r²SCAN predicts that ZnO (wurtzite) (no applied stress or strain) (remark: not checked against measurements) has a longitudinal sound velocity v33^D of 6.48 km/s.